According to HISS, V_O + 2H defect complex in low-density amorphous InGaZnO$_{4}$ (5.24 g cm⁻³) (mean across sites) (remark: a learned potential made the glass; not checked against measurements) has a (0/2+) charge transition level below the CBM of -0.01 eV and a +2/0 defect level depth below the conduction band edge (positive = below E$_{C}$), after any hop to a lower-energy site in each charge state of 0.11 eV.